* LiBiF4 (I41/a), (101) surface, 9.6 Å film: r2SCAN+D4 ionization energy 7.09 eV